aqueous conversion of [Y(C4H4O6)(H2O)5]⁺ (dodecahedral, singlet, ligand bound by 1 alcohol OH and 2 carboxyl O, protonated at alcohol O and coordinated alcohol O) to [Y(C4H4O6)(H2O)4]⁺ (capped trigonal prismatic, singlet, ligand bound by 1 alcohol OH and 2 carboxyl O, protonated at alcohol O and coordinated alcohol O), balanced by liquid water; ligand, in any protonation state: L-tartrate / r²SCAN-D4/SMD//B3LYP-D4 with no outer waters (remark: not checked against measurements) / Gibbs energy change under standard-state conditions at 25 °C: 11.7 kJ mol⁻¹
the aqueous conversion of [Fe(C6H5O7)(OH)(H2O)2]⁻ (octahedral, sextet, ligand bound by 1 alcohol O and 2 carboxyl O, protonated at carboxyl O) to [Fe(C6H5O7)(OH)(H2O)2]⁻ (octahedral, sextet, ligand bound by 1 alcohol OH and 2 carboxyl O, protonated at coordinated alcohol O), ligand, in any protonation state: citrate / LC-ωPBE-D3(BJ)/SMD//B3LYP-D4 with no outer waters (remark: not checked against measurements) / Gibbs energy change under standard-state conditions at 25 °C: 4.0 kJ mol⁻¹
the aqueous conversion of [In(C2H7O7P2)(H2O)4]²⁺ (octahedral, singlet, ligand bound by 2 phosphoryl O, protonated at alcohol O and phosphoryl O ×3) to [In(C2H7O7P2)(H2O)6]²⁺ (pentagonal bipyramidal, singlet, ligand bound by 1 phosphoryl O, protonated at alcohol O and phosphoryl O ×3), balanced by liquid water; ligand, in any protonation state: 1-hydroxyethane-1,1-diphosphonate / ωB97M-V/SMD//B3LYP-D4 with no outer waters (remark: not checked against measurements) / Gibbs energy change under standard-state conditions at 25 °C: 32.2 kJ mol⁻¹
aqueous conversion of [Cu(CH2N5)2(H2O)3] (square pyramidal, doublet, ligand bound by 2 ring N) to [Cu(CH2N5)2(H2O)2] (square planar, doublet, ligand bound by 2 ring N), balanced by liquid water; ligand, in any protonation state: 5-aminotetrazolate / r²SCAN-D4/SMD//B3LYP-D4 with no outer waters (remark: not checked against measurements) / Gibbs energy change under standard-state conditions at 25 °C: 9.2 kJ mol⁻¹
aqueous conversion of [Co(C2H3O2)(OH)(H2O)4] (octahedral, quartet, ligand bound by 1 carboxyl O) to [Co(C2H3O2)(OH)(H2O)3] (trigonal bipyramidal, quartet, ligand bound by 1 carboxyl O), balanced by liquid water; ligand, in any protonation state: acetate / LC-ωPBE-D3(BJ)/SMD//B3LYP-D4 with no outer waters (remark: not checked against measurements) / Gibbs energy change under standard-state conditions at 25 °C: -8.2 kJ mol⁻¹
aqueous conversion of [CoCl2(H2O)4] (octahedral, quartet) to [CoCl2(H2O)3] (trigonal bipyramidal, quartet), stoichiometry completed with H₂O(l) / LC-ωPBE-D3(BJ)/SMD//B3LYP-D4 with no outer waters (remark: not checked against measurements) / Gibbs energy change under standard-state conditions at 25 °C: -8.5 kJ mol⁻¹
aqueous conversion of [Sb(C2H6O7P2)(OH)(H2O)] (seesaw, singlet, ligand bound by 2 phosphoryl O, protonated at alcohol O and phosphoryl O ×2) to [Sb(C2H6O7P2)(OH)(H2O)2] (square pyramidal, singlet, ligand bound by 2 phosphoryl O, protonated at alcohol O and phosphoryl O ×2), balanced by liquid water; ligand, in any protonation state: 1-hydroxyethane-1,1-diphosphonate / PBE0-D3(BJ)/SMD//B3LYP-D4 with no outer waters (remark: not checked against measurements) / Gibbs energy change under standard-state conditions at 25 °C: 2.6 kJ mol⁻¹
aqueous conversion of [Ni(OH)3(H2O)3]⁻ (octahedral, triplet) to [Ni(OH)3(H2O)2]⁻ (square pyramidal, triplet), stoichiometry completed with H₂O(l) / ωB97M-V/SMD//B3LYP-D4 with 12 explicit outer waters and a learned potential's vibrations (remark: not checked against measurements; unsure by about 10 kJ/mol) / Gibbs energy change under standard-state conditions at 25 °C: 37.0 kJ mol⁻¹
aqueous conversion of [Ni(C6H15NO3)(H2O)2]²⁺ (octahedral, triplet, ligand bound by 3 alcohol OH and 1 amine N, protonated at coordinated alcohol O ×3) to [Ni(C6H15NO3)(H2O)3]²⁺ (octahedral, triplet, ligand bound by 2 alcohol OH and 1 amine N, protonated at alcohol O and coordinated alcohol O ×2), balanced by liquid water; ligand, in any protonation state: triethanolamine / PBE0-D3(BJ)/SMD//B3LYP-D4 with no outer waters (remark: not checked against measurements) / Gibbs energy change under standard-state conditions at 25 °C: 6.4 kJ mol⁻¹
aqueous conversion of [Ni(S2O3)(H2O)5] (octahedral, triplet, ligand bound by 1 S) to [Ni(S2O3)(H2O)4] (octahedral, triplet, ligand bound by 1 S and 1 sulfuryl O), balanced by liquid water; ligand, in any protonation state: thiosulfate / ωB97M-V/SMD//B3LYP-D4 with no outer waters (remark: not checked against measurements) / Gibbs energy change under standard-state conditions at 25 °C: -2.0 kJ mol⁻¹
aqueous conversion of [Pb(SO4)(H2O)3] (distorted seesaw, singlet, ligand bound by 1 sulfuryl O) to [Pb(SO4)(H2O)2] (trigonal pyramidal, singlet, ligand bound by 1 sulfuryl O), balanced by liquid water; ligand, in any protonation state: sulfate / LC-ωPBE-D3(BJ)/SMD//B3LYP-D4 with no outer waters (remark: not checked against measurements) / Gibbs energy change under standard-state conditions at 25 °C: -7.1 kJ mol⁻¹
the aqueous conversion of [Mg(HPO4)(H2O)5] (octahedral, singlet, ligand bound by 1 phosphoryl O, protonated at phosphoryl O) to [Mg(HPO4)(H2O)4] (trigonal bipyramidal, singlet, ligand bound by 1 phosphoryl O, protonated at phosphoryl O), balanced by liquid water; ligand, in any protonation state: phosphate / ωB97M-V/SMD//B3LYP-D4 with no outer waters (remark: not checked against measurements) / Gibbs energy change under standard-state conditions at 25 °C: 17.3 kJ mol⁻¹
aqueous conversion of [CoCl4(OH)]²⁻ (trigonal bipyramidal, quintet) to [CoCl4(OH)(H2O)]²⁻ (octahedral, singlet), stoichiometry completed with H₂O(l) / PBE0-D3(BJ)/SMD//B3LYP-D4 with no outer waters (remark: not checked against measurements) / Gibbs energy change under standard-state conditions at 25 °C: 78.2 kJ mol⁻¹
aqueous conversion of [Ga(C3H2O4)(OH)(H2O)3] (octahedral, singlet, ligand bound by 2 carboxyl O) to [Ga(C3H2O4)(OH)(H2O)2] (trigonal bipyramidal, singlet, ligand bound by 2 carboxyl O), balanced by liquid water; ligand, in any protonation state: malonate / ωB97M-V/SMD//B3LYP-D4 with no outer waters (remark: not checked against measurements) / Gibbs energy change under standard-state conditions at 25 °C: 4.9 kJ mol⁻¹
aqueous conversion of [Co(NCS)(H2O)5]⁺ (octahedral, quartet, ligand bound by 1 N) to [Co(NCS)(H2O)4]⁺ (trigonal bipyramidal, quartet, ligand bound by 1 N), balanced by liquid water; ligand, in any protonation state: thiocyanate / PBE0-D3(BJ)/SMD//B3LYP-D4 with no outer waters (remark: not checked against measurements) / Gibbs energy change under standard-state conditions at 25 °C: 12.1 kJ mol⁻¹
the aqueous conversion of [Ni(CO3)(H2O)4] (distorted octahedral, triplet, ligand bound by 2 O) to [Ni(CO3)(H2O)5] (octahedral, triplet, ligand bound by 1 O), balanced by liquid water; ligand, in any protonation state: carbonate / r²SCAN-D4/SMD//B3LYP-D4 with no outer waters (remark: not checked against measurements) / Gibbs energy change under standard-state conditions at 25 °C: 8.8 kJ mol⁻¹
aqueous conversion of [Au(C6H4N3)(H2O)] (linear, singlet, ligand bound by 1 ring N) to [Au(C6H5N3)(OH)] (linear, singlet, ligand bound by 1 ring N, protonated at ring N), balanced by liquid water; ligand, in any protonation state: benzotriazole / ωB97M-V/SMD//B3LYP-D4 with 12 explicit outer waters and a learned potential's vibrations (remark: not checked against measurements; unsure by about 10 kJ/mol) / Gibbs energy change under standard-state conditions at 25 °C: 20.0 kJ mol⁻¹
the aqueous conversion of [Zr(C2O4)(H2O)6]²⁺ (dodecahedral, singlet, ligand bound by 2 carboxyl O) to [Zr(C2O4)(H2O)5]²⁺ (capped trigonal prismatic, singlet, ligand bound by 2 carboxyl O), balanced by liquid water; ligand, in any protonation state: oxalate / r²SCAN-D4/SMD//B3LYP-D4 with no outer waters (remark: not checked against measurements) / Gibbs energy change under standard-state conditions at 25 °C: 14.4 kJ mol⁻¹
the aqueous conversion of [Ni(C2O4)2(H2O)2]²⁻ (octahedral, triplet, ligand bound by 4 carboxyl O) to [Ni(C2O4)2(H2O)]²⁻ (square pyramidal, triplet, ligand bound by 4 carboxyl O), balanced by liquid water; ligand, in any protonation state: oxalate / PBE0-D3(BJ)/SMD//B3LYP-D4 with no outer waters (remark: not checked against measurements) / Gibbs energy change under standard-state conditions at 25 °C: 11.8 kJ mol⁻¹
aqueous conversion of [Ni(C2H4NO2)(OH)(H2O)3] (octahedral, triplet, ligand bound by 1 amine N and 1 carboxyl O) to [Ni(C2H4NO2)(OH)(H2O)2] (square pyramidal, triplet, ligand bound by 1 amine N and 1 carboxyl O), balanced by liquid water; ligand, in any protonation state: glycinate / PBE0-D3(BJ)/SMD//B3LYP-D4 with no outer waters (remark: not checked against measurements) / Gibbs energy change under standard-state conditions at 25 °C: 3.3 kJ mol⁻¹
aqueous conversion of [Cu(NH3)(H2O)4]²⁺ (square pyramidal, doublet) to [Cu(NH3)(H2O)5]²⁺ (octahedral, doublet), stoichiometry completed with H₂O(l) / ωB97M-V/SMD//B3LYP-D4 with no outer waters (remark: not checked against measurements) / Gibbs energy change under standard-state conditions at 25 °C: -3.8 kJ mol⁻¹
the aqueous conversion of [TeO(C2O4)(OH)3]⁻ (distorted octahedral, singlet, ligand bound by 2 carboxyl O) to [Te(C2O4)(OH)5]⁻ (octahedral, singlet, ligand bound by 1 carboxyl O), balanced by liquid water; ligand, in any protonation state: oxalate / ωB97M-V/SMD//B3LYP-D4 with no outer waters (remark: not checked against measurements) / Gibbs energy change under standard-state conditions at 25 °C: 14.9 kJ mol⁻¹
aqueous conversion of [Al(HO2)2(H2O)4]⁺ (octahedral, singlet, ligand bound by 2 O, protonated at O ×2) to [Al(HO2)2(H2O)3]⁺ (trigonal bipyramidal, singlet, ligand bound by 2 O, protonated at O ×2), balanced by liquid water; ligand, in any protonation state: peroxide / PBE0-D3(BJ)/SMD//B3LYP-D4 with no outer waters (remark: not checked against measurements) / Gibbs energy change under standard-state conditions at 25 °C: 13.2 kJ mol⁻¹
aqueous conversion of [In(C7H3NO4)(H2O)4]⁺ (pentagonal bipyramidal, singlet, ligand bound by 2 carboxyl O and 1 ring N) to [In(C7H3NO4)(H2O)3]⁺ (octahedral, singlet, ligand bound by 2 carboxyl O and 1 ring N), balanced by liquid water; ligand, in any protonation state: dipicolinate / r²SCAN-D4/SMD//B3LYP-D4 with no outer waters (remark: not checked against measurements) / Gibbs energy change under standard-state conditions at 25 °C: 15.1 kJ mol⁻¹